Computed values

* an isolated pair of neutral Co and Os atoms, lowest electronic state found, relative to the separate atoms: scalar-relativistic ωB97M-V (remark: not checked against measurements; lacks spin-orbit coupling, which matters here) V(r = 1.6 Å) 5.355 eV, V(r = 1.8 Å) 0.777 eV, V(r = 2 Å) -0.731 eV
* gas-phase reaction Ru(EtCp)(dmpd) + Si(OH)4 → Ru(OSi(OH)3)(EtCp) + Hdmpd, second reactant: a molecular model of a silanol, in a model with no Si-H; surface modeled: silica; Hdmpd: 2,4-dimethyl-1,3-pentadiene, dmpd: 2,4-dimethylpentadienyl: r2SCAN-D4//ωB97X-D3(BJ) (remark: not checked against measurements; the new group bends back onto the metal, which a surface may not allow) reaction enthalpy ΔH_r (298 K) 146.9 kJ/mol
* gaseous Te(SiH3)⁺, triplet, cation of: (silyl)tellurium: ωB97M-V//ωB97X-D3(BJ) (remark: the singlet is spin-contaminated, so the true gap is probably about twice this) singlet–triplet electronic energy gap (E_S − E_T) 0.32 eV
* reaction AlH2(iPr-amd)* → AlH2* + iPr-amd* on Al/Ni-terminated NiAl(110), iPr-amd: N,N'-diisopropylacetamidinate: harmonic transition-state theory on rev-vdW-DF2 (remark: this method missed its lab check on barriers; a much lower path may exist; further bonds break past the saddle) log₁₀ of the forward rate constant k_f (s⁻¹) at 200 °C -17.3, log₁₀ of the forward rate constant k_f (s⁻¹) at 300 °C -12.1, log₁₀ of the forward rate constant k_f (s⁻¹) at 400 °C -8.4, log10 of the reverse reaction rate per site in s⁻¹ at unit coverages and 300 °C -3.9, log₁₀ of the surface reaction probability per collision from the gas phase at 300 °C -10.8
* fully strained (unrelaxed in-plane) epitaxial Ti layer on Rh(100), 2 ML coverage: r2SCAN+rVV10 Φ 4.29 eV, shortest bond from the contact layer to a substrate Rh atom 2.73 Å, abs(m_s) per atom in the topmost layer, Hirshfeld partitioning 1.14 Bohr magnetons, top-layer d-band centroid relative to the Fermi energy 1.50 eV
* N on O's site in amorphous InGaZnO4 (cooled at 3 K/ps), at an O site originally bonded to Ga at 1.82 Å, Zn at 1.91 Å, In at 2.07 Å: HISS (remark: a learned potential made the glass; not checked against measurements, and a related check on crystals missed; a single hole may be bound too weakly; one site in one model) defect correlation energy U_eff 1.15 eV
* wurtzite GaN alloyed with Y at 33.3% of the cation sites, uniform switching path through layered-hexagonal, (0001) film, ε_biax = -3%, one quasirandom Ga32Y16N48 cell: HSE06 on r2SCAN+rVV10 geometries (remark: not checked against measurements) energy barrier for polarization reversal 420.9 meV per formula unit
* the gas-phase ion-pair formation e⁻ + SiEt2Cl2 → SiEtCl2⁻ + C2H5⁺ + e⁻: PBE0-D3(BJ)//ωB97X-D3(BJ) (remark: not checked against measurements) 0 K thermochemical threshold energy 9.75 eV
* SiH4 oxidative addition at the iridium center of Ir(acac)(CO) yielding IrH(SiH3)(acac)(CO) in the gas phase, acac: acetylacetonate: ωB97X-D3(BJ) q_Hirshfeld(Ir) in the product 0.13 e
* In-for-Sn substitution in suspended single-layer SnS with puckered (phosphorene-like) structure: HSE (remark: not checked against measurements) E_form of the neutral defect relative to elemental solid In and α-Sn 0.46 eV
* the aqueous cleavage of the Si-O bond of SiF2-O in the ring SiF2O(SiH2O)2 (a cluster model of strained SiO2) by HF2⁻, 3 further explicit waters, etchant at 1 mol/L, associative path: ωB97M-V/C-PCM//B3LYP-D4 (remark: this method missed its lab check) Δ‡G at 25 °C (greatest increase from the reactants or any preceding local minimum) 29.1 kJ/mol, log10 of the reaction rate per bond in 1/s from the Eyring equation at 25 °C with 1 M etchant 7.7
* dissociative electron capture by gaseous AsHBr2 to give AsBr2⁻ and atomic hydrogen: ωB97M-V//ωB97X-D3(BJ) (remark: not checked against measurements; a ground state's spin is unsure) 0 K thermochemical threshold energy 0.82 eV
* gas-phase reaction Ta(iBu)F4 → TaF4 + iBu: a collision-limit estimate on r2SCAN-D4//PBE0-D3(BJ) (remark: not checked against measurements) maximum possible log10 k∞ at 200 °C, k∞ in s⁻¹ -9.6, maximum possible log10 k∞ at 300 °C, k∞ in s⁻¹ -4.4, maximum possible log10 k∞ at 400 °C, k∞ in s⁻¹ -0.8
* clean Mo(110) surface, Si atom (bonded to 2 H and 2 Cl, and to 3 Mo of the surface) of intact adsorbed SiH2Cl2, surface concentration Γ = 0.89 nm⁻²: PBEsol ΔSCF on r2SCAN+rVV10 geometries (remark: its lab check passed, but had no case like this; at best metastable, as a reacted form is lower) Si 2p3/2 core-electron binding energy (CEBE) from E_F on a scale anchored to one measured line 101.01 eV
* Sr3In11 (space group Immm, No. 71), r2SCAN-optimized geometry with lattice parameters a < b < c: r2SCAN with spin–orbit coupling + Boltzmann transport with a constant mean free path (remark: not checked against measurements) three-axis average of the transverse orbital MR at a field-mean free path product of 100 T nm 5.6 %, three-axis average of the transverse orbital MR at a field-mean free path product of 1000 T nm 110 %, longitudinal orbital magnetoresistance Δρ/ρ at Bℓ = 100 T nm, averaged over three axes 2.9 %, longitudinal orbital magnetoresistance Δρ/ρ at Bℓ = 1000 T nm, averaged over three axes 40 %
* the reaction CNH* → CN* + H* on Rh(111): optB88-vdW//rev-vdW-DF2 (remark: not checked against measurements) reaction energy with each species adsorbed separately 0.24 eV